Computed values

| Crystal | Symmetry | System | experiment | Functional | Remark | Formation energy [eV per atom] |
|---|---|---|---|---|---|---|
| Li2CdSiTe4 | I-4 | - | - | PBE+D4 | - | -0.53 |
| zinc-blende ZnSe | - | - | formation enthalpy = -163.2 kJ/mol (zincblende, 300 K) | AM05 | - | -0.59 |
| SiC3 | P-4m2 | - | - | rev-vdW-DF2 | - | 0.40 |
| Sr3Zr2O7 | I4/mmm | - | - | DFT-PBEsol | doubtful: it includes the strain energy of another functional's geometry | -3.27 |
| NiGaBO4 | Pnma | - | - | PBE+U | - | -2.18 |
| Sr2HfTiO6 | I4/m | - | - | DFT-PBEsol | - | -3.37 |
| InGa5As6 | R3 | - | - | SevenNet-0 (machine-learned potential) | - | -0.32 |
| LaCo4C | P6/mmm | - | - | DFT-PBE | - | -0.08 |
| BeSiCS | - | 2D sheet | - | PET-MAD-S 1.6 (machine-learned potential) | - | 0.08 |
| Ru2Si5 | P4/mmm | - | - | DFT-PBE | - | -0.26 |
| Ba2ZrSnO6 | Fm-3m | - | - | RPBE | - | -2.56 |
| Cs2IrCl3I3 | R3m | - | - | DFT-PBEsol | - | -1.10 |
| CoAgB2 | Amm2 | - | - | DFT-PBEsol | - | 0.26 |
| LuAP (LuAlO3) | C2/m | - | - | vdW-DF-cx | doubtful: it includes the strain energy of another functional's geometry | -3.33 |
| PbGe4Se2Te3 | Cm | - | - | PW91 | doubtful: it includes the strain energy of another functional's geometry | -0.17 |
| HfSiN2O | Cm | - | - | SevenNet-0 (machine-learned potential) | - | -1.84 |